First-principles data

Q: What does PBEsol ΔSCF on r2SCAN+rVV10 geometries give for a C atom (in C5H7O2; bonded to H and 2 C) of reacted acetylacetone (enol) (split into C5H7O2 (on Si) and H (on N)) on pristine β-Si₃N₄(101̄0) (coverage = 0.76/nm2) (remark: its lab check passed, but had no case like this; other products may be lower; less sure, as electrons probably drifted into a level that the hole pulls down)?
A: The binding energy Eb of the carbon 1s level with respect to the vacuum level of the surface without adsorbates (calibrated to one measured line) is 290.53 eV.

Task: estimate the HSE06 ΔSCF on r2SCAN+rVV10 geometries result for a C atom (in C4H11O3Ti; bonded to 2 H, O and C; one of 2 alike) of the adsorbed product of the step O-Ti(OEt)3* + H2O → O-Ti(OH)(OEt)2* + EtOH (earlier: Ti(OEt)4 monomer binds at O-H and loses OEt as EtOH) on (001)-oriented anatase TiO₂ after surface hydroxylation (4.7 × 10¹⁴ terminal OH groups/cm²) (coverage = 0.78/nm2) (remark: its lab check passed, but had no case like this; the real surface's full reconstruction is left out; the product may have lower forms).
Answer: binding energy Eb of the carbon 1s level with respect to the vacuum level of the surface without adsorbates (calibrated to one measured line) 291.59 eV